| Crystal | Space group | System | Functional | Median mean free path of heat carriers [nm] | Median phonon group velocity (heat-carrying modes) [km s⁻¹] | Median phonon lifetime (heat-carrying modes) [ps] |
|---|---|---|---|---|---|---|
| Zn2Ni3O8 | P63mc | T/K = 300 | r2SCAN+U | 72 | 3.4 | 21 |
| Nb5Si3 | I4/mcm | T/K = 600 | r2SCAN meta-GGA | 29 | 3.7 | 8.2 |
| CsTmSiS4 | P212121 | T/K = 600 | r2SCAN+rVV10 | 5.2 | 1.5 | 3.6 |
| In3CrO6 | R-3 | T/K = 300 | r2SCAN+U | 160 | 3.2 | 38 |
| Ba3Sc2O6 | I4/mmm | T/K = 300 | r2SCAN meta-GGA | 17 | 2.7 | 7.0 |
| Ba3ZnTiWO9 | P63mc | T/K = 300 | r2SCAN meta-GGA | 13 | 2.3 | 5.7 |
| MgZn2WN4 | I-42m | T/K = 300 | r2SCAN meta-GGA | 230 | 3.3 | 65 |
| LiPr2OsO6 | P21/c | at 300 K | r2SCAN meta-GGA | 36 | 2.7 | 11 |